According to r²SCAN, NaAgBr2 [R-3m] has a formation energy of -1.12 eV per atom.

According to r²SCAN, NaCaRh<sub>4</sub>As<sub>4</sub> [P4/mmm, no. 123] has a formation energy of -0.72 eV per atom.